Computed values

formula & space group & case & functional & result \\
\hline
IrPd21Ge8Te6 & Cm & (001) surface, slab: large & BEEF-vdW, on RPBE's structures & H adsorption energy (BEEF-vdW) -0.17 eV; S adsorption energy (BEEF-vdW) -0.60 eV; hydrogen adsorption energy minus sulfur adsorption energy with the BEEF-vdW functional 0.43 eV \\
ScHf₅S₈ & Cm, #8 & (111̄) slab, slab: large & BEEF-vdW, on RPBE's structures & H adsorption energy (BEEF-vdW) -0.11 eV \\
Zr₂Ge & I4/mcm, #140 & (112) slab & BEEF-vdW, on RPBE's structures & H adsorption energy (BEEF-vdW) -0.97 eV \\
Zr4CN3 & R-3m & (01-18) surface & BEEF-vdW, on RPBE's structures & H adsorption energy (BEEF-vdW) -0.09 eV; N adsorption energy (BEEF-vdW) -0.26 eV; hydrogen adsorption energy minus nitrogen adsorption energy with the BEEF-vdW functional 0.18 eV \\
Pt₃Te₂ & R32, #155 & (101̄1) slab, slab: large & BEEF-vdW, on RPBE's structures & H adsorption energy (BEEF-vdW) 0.04 eV; OOH adsorption energy (BEEF-vdW) 3.71 eV; difference in adsorption energies (H minus OOH) at the BEEF-vdW level -3.68 eV \\
Ni₂SiP & Pbca, #61 & (010) slab, slab: large & BEEF-vdW, on RPBE's structures & H adsorption energy (BEEF-vdW) -0.31 eV; S adsorption energy (BEEF-vdW) -0.42 eV; hydrogen adsorption energy minus sulfur adsorption energy with the BEEF-vdW functional 0.11 eV \\
CoGeAs & P2₁/c, #14 & (100) slab & BEEF-vdW, on RPBE's structures & H adsorption energy (BEEF-vdW) -0.10 eV; S adsorption energy (BEEF-vdW) -0.96 eV; hydrogen adsorption energy minus sulfur adsorption energy with the BEEF-vdW functional 0.87 eV \\
Ti₂Al₂N & P3̄m1, #164 & (0001) slab, slab: large & BEEF-vdW, on RPBE's structures & H adsorption energy (BEEF-vdW) -0.18 eV; N adsorption energy (BEEF-vdW) -1.91 eV; hydrogen adsorption energy minus nitrogen adsorption energy with the BEEF-vdW functional 1.73 eV \\
HfTi2N3 & P-3m1 & (01-12) surface, slab: large & BEEF-vdW, on RPBE's structures & H adsorption energy (BEEF-vdW) -0.33 eV \\
cubic AlV₂O₄ & - & (100) slab, slab: large & BEEF-vdW, on RPBE's structures & H adsorption energy (BEEF-vdW) -0.62 eV \\
Pt₄InGe₃ & Cmc2₁, #36 & (110) slab, slab: large & BEEF-vdW, on RPBE's structures & H adsorption energy (BEEF-vdW) -0.04 eV; CO adsorption energy (BEEF-vdW) -0.63 eV; difference in adsorption energies (H minus CO) at the BEEF-vdW level 0.59 eV \\
Co₂Ge₃Te & P2₁/c, #14 & (100) slab, slab: large & BEEF-vdW, on RPBE's structures & H adsorption energy (BEEF-vdW) -0.02 eV; S adsorption energy (BEEF-vdW) -0.09 eV; hydrogen adsorption energy minus sulfur adsorption energy with the BEEF-vdW functional 0.07 eV \\
BaPtSn & P2₁3, #198 & (110) slab & BEEF-vdW, on RPBE's structures & H adsorption energy (BEEF-vdW) -0.25 eV; CO adsorption energy (BEEF-vdW) -1.17 eV; difference in adsorption energies (H minus CO) at the BEEF-vdW level 0.92 eV \\
Ti₂GaAl₄Ge & Cmmm, #65 & (011) slab, slab: large & BEEF-vdW, on RPBE's structures & H adsorption energy (BEEF-vdW) -0.28 eV; N adsorption energy (BEEF-vdW) -1.46 eV; hydrogen adsorption energy minus nitrogen adsorption energy with the BEEF-vdW functional 1.18 eV \\
Pd₁₅PtGe₅Te₆ & Cm, #8 & (001) slab, slab: large & BEEF-vdW, on RPBE's structures & H adsorption energy (BEEF-vdW) -0.01 eV; S adsorption energy (BEEF-vdW) -0.35 eV; hydrogen adsorption energy minus sulfur adsorption energy with the BEEF-vdW functional 0.35 eV \\
YAu₃Zn₂ & P3̄m1, #164 & (0001) slab & BEEF-vdW, on RPBE's structures & H adsorption energy (BEEF-vdW) 0.37 eV; CO adsorption energy (BEEF-vdW) -0.27 eV; difference in adsorption energies (H minus CO) at the BEEF-vdW level 0.65 eV \\
Zr₂₈Ti₈In₈Pb₅SnC₂₀Bi₆Te & Cm, #8 & (001) slab & BEEF-vdW, on RPBE's structures & H adsorption energy (BEEF-vdW) 0.31 eV; OH adsorption energy (BEEF-vdW) -0.27 eV; difference in adsorption energies (H minus OH) at the BEEF-vdW level 0.58 eV \\
YRh₅ & P6/mmm, #191 & (0001) slab, slab: large & BEEF-vdW, on RPBE's structures & H adsorption energy (BEEF-vdW) -0.56 eV; CH₃ adsorption energy (BEEF-vdW) 0.35 eV; difference in adsorption energies (H minus CH₃) at the BEEF-vdW level -0.91 eV \\
Ti₃CO₂ & Fddd, #70 & (010) slab & BEEF-vdW, on RPBE's structures & H adsorption energy (BEEF-vdW) -0.19 eV; N adsorption energy (BEEF-vdW) -0.34 eV; hydrogen adsorption energy minus nitrogen adsorption energy with the BEEF-vdW functional 0.14 eV \\
Ti₅C₄N & I4/m, #87 & (310) slab, slab: large & BEEF-vdW, on RPBE's structures & H adsorption energy (BEEF-vdW) -0.24 eV \\
ZrAgZn & P63/mmc & (10-12) surface & BEEF-vdW, on RPBE's structures & H adsorption energy (BEEF-vdW) -0.24 eV; CO adsorption energy (BEEF-vdW) -1.70 eV; difference in adsorption energies (H minus CO) at the BEEF-vdW level 1.46 eV \\